Computed values

[r²SCAN] rutile palladium dioxide, (310) facet, outermost layer O, subsurface half a layer of Pd, O, O, O and 2 Pd and, on the other side, outermost layer O, subsurface half a layer of Pd, O and O: mean surface energy = 1.32 J/m², mean tensile surface stress averaged over directions = 1.8 N/m
[HSE06] β-gallia [C2/m, #12], C–C defect pair (CO–CO) (remark: C_O–C_O(+6) may not be converged; the host may rearrange around C_O–C_O(+6); the host may rearrange around C_O(+2)): binding energy (positive if they attract) (C_O(+2) + C_O(+4) → C_O–C_O(+6)) = -1.23 eV
[PBE0] alpha-Al2O3 [R-3c], Zn on Al's site next to Zr on Al's site: binding energy (positive if they attract) (Zn_Al(+1) + Zr_Al(+1) → Zn_Al–Zr_Al(+2)) = -0.13 eV, binding energy (positive if they attract) (Zn_Al(0) + Zr_Al(+1) → Zn_Al–Zr_Al(+1)) = 0.30 eV, binding energy (positive if they attract) (Zn_Al(-1) + Zr_Al(+1) → Zn_Al–Zr_Al(0)) = 0.73 eV, binding energy (positive if they attract) (Zn_Al(-1) + Zr_Al(0) → Zn_Al–Zr_Al(-1)) = 0.23 eV
[r²SCAN+rVV10] ZnMnIn4S8 [Cm, #8]: exfoliation energy = 21.6 meV/Å², exfoliation energy = 40 meV/atom, layer step in vacuum level = 1.67 eV, layer thickness between outermost nuclei = 9.55 Å
[r²SCAN+rVV10 on a learned potential's paths] EuIn2P2 [P63/mmc], Eu migration by the vacancy mechanism, path: the easiest: migration barrier = 2.03 eV
[r²SCAN] (Ti0.75Cr0.25)2AlC [P6_3/mmc, #194], substitutionally disordered alloy: mean nearest neighbour distances (Ti–C) = 2.09 Å, mean nearest neighbour distances (Cr–C) = 2.03 Å
[HSE06] aluminum nitride (AlN), Ti at an interstitial site (Ti(i)): transition level above valence band (+1/0) = 4.69 eV, transition level below conduction band (+1/0) = 0.91 eV
[r²SCAN] Nb7P4 [C2/m], (010) surface, ending in Nb7P4 over Nb7P4: tensile surface stress averaged over directions = 1.8 N/m
[r²SCAN+rVV10 with HSE06 band edges] MgCdTe2 [P-4m2, #115], Cd self-interstitial (Cd(i)) (remark: further charges may be stable): unpaired electrons (charge +2) = 0.00, unpaired electrons (charge +1) = 1, unpaired electrons (charge 0) = 0.00
[r²SCAN] AlV3O9 [C2/c, #15], neutral vanadium-site vacancy (v(V)), Wyckoff position 4e at (0, 0.49, 0.25), V-rich limit: unrelaxed formation energy = 16.52 eV, change of net moment = 1 μB
[r²SCAN+rVV10] NbRhS4 [Pmn2_1, #31]: energy of formation = -0.9 eV/atom
[r²SCAN with HSE06 band edges] MgTi2O2(PO4)2 [P2_1/c, #14], Mg-site vacancy (VMg): transition level above valence band (+2/+1) = 0.96 eV, transition level below conduction band (+2/+1) = 4.11 eV, transition level above valence band (-1/-2) = 1.88 eV, transition level below conduction band (-1/-2) = 3.19 eV
[r²SCAN+rVV10 with HSE06 band edges] Mg2P2Se6 [R-3, #148], Mg-site vacancy (VMg), at the chemical potential limit most favorable to the defect (remark: further charges may be stable): formation energy with Fermi level in mid gap = 0.35 eV
[r²SCAN] Bi2GaO5 [C2/c, #15], (100) facet, outermost layer O, subsurface Bi: tensile surface stress averaged over directions = 1.4 N/m
[r²SCAN] Sc2RuAu [P4/mmm], (100) surface, ending in half a plane of Sc over RuAu: outer atoms move out from slab middle (Sc) = -0.28 Å
[r²SCAN with HSE06 band edges] As2O5 [P41212], As vacancy, site 4a at 0.1 0.1 0: unpaired electrons (charge +3) = 0.00, unpaired electrons (charge +2) = 1, unpaired electrons (charge +1) = 0.00, unpaired electrons (charge 0) = 1, unpaired electrons (charge -1) = 0.00, unpaired electrons (charge -3) = 0.00
[HSE06] Ga3AlO6 [P-1], Al vacancy: transition level above valence band (-2/-3) = 2.21 eV, transition level below conduction band (-2/-3) = 2.42 eV
[HSE06] HgBeTe2 [I-42d], F on Te's site: transition level above valence band (+1/-1) = 0.91 eV, transition level below conduction band (+1/-1) = 1.00 eV, transition level above valence band (-1/-3) = 1.49 eV, transition level below conduction band (-1/-3) = 0.42 eV
[r²SCAN] GeSi3O8 [P3_221, #154]: calculated band gap = 5.7 eV
[r²SCAN with HSE06 band edges] KNa2P3O9 [P-1, #2], O-site vacancy (VO), Wyckoff site 2i, x = 0.26, y = 0.58, z = 0.87 (remark: further charges may be stable; From another starting structure this defect rearranged the whole cell, so a lower form exists, its energies are upper limits, and its levels may be wrong): zero phonon line (electron capture at charge +1) = 5.18 eV, relaxation energy (electron capture at charge +1) = 2.01 eV, emission peak if radiative (electron capture at charge +1) = 3.18 eV, emission width at 300 K (electron capture at charge +1) = 0.98 eV
[r²SCAN] GdAg2In [Fm-3m], (100) surface, ending in half a plane of Ag over GdIn: tensile surface stress averaged over directions = 1.1 N/m
[r²SCAN] BaSrTa2O7 [Immm, #71], (100) facet, outermost layer BaSrTa2O7, subsurface BaSrTa2O7: outer atoms move out from slab middle (Ba) = 0.18 Å, outer atoms move out from slab middle (Sr) = -0.09 Å, outer atoms move out from slab middle (Ta) = -0.12 Å
[HSE06] delafossite CuTaN2 [R-3m], (01-12) surface, ending in N over CuTa, from the bulk band edges: ionization energy = 5.6 eV
[HSE06] hafnium dioxide (HfO2) [Pca2_1, #29], (210) facet, outermost layer HfO, subsurface HfO and O, from the bulk band edges: ionization energy = 7.7 eV
[r²SCAN+rVV10] C20H12CuN2O4 [C2/c], neutral H vacancy, site 8f at 0.16 0.19 0.4, H-rich: defect formation energy = 2.5 eV
[DD-RSH-CAM] Li2Pt(IO3)6 [P3, #143], Pt self-interstitial (Pt(i)) (remark: further charges may be stable): transition level above valence band (+4/+3) = 1.17 eV, transition level below conduction band (+4/+3) = 3.73 eV, transition level above valence band (+3/+2) = 1.81 eV, transition level below conduction band (+3/+2) = 3.10 eV, transition level above valence band (+2/+1) = 2.77 eV, transition level below conduction band (+2/+1) = 2.14 eV
[r²SCAN+rVV10] TlAgTe [Pnma], (100) surface, ending in Tl over Ag: tensile surface stress averaged over directions = 0.5 N/m
[r²SCAN] LaAg3Al2 [P6/mmm], (11-21) surface, ending in LaAg2Al2 over Ag: work function = 3.6 eV
[r²SCAN+rVV10] RbHgSbSe3 [P2_1/c, #14], (010) facet, outermost layer half a layer of Hg, subsurface RbSe: surface energy = 0.5 J/m2
[r²SCAN with HSE06 band edges] Cu2MgSiSe4 [Pmn2_1, #31], Li-on-Mg substitution (LiMg), at the chemical potential limit most favorable to the defect: formation energy with Fermi level at valence band top (charge 0) = 0.63 eV, formation energy with Fermi level at valence band top (charge -1) = 0.74 eV
[r²SCAN] K3LiSi4 [Pnma, #62], (101) facet, outermost layer 2 K, subsurface K: surface energy = 0.3 J/m2
[r²SCAN+rVV10] Ag3InAl2Se6 [I-4, #82], (103) facet, outermost layer 3 Ag, subsurface 2 Se, from the bulk band edges: ionization energy = 5.7 eV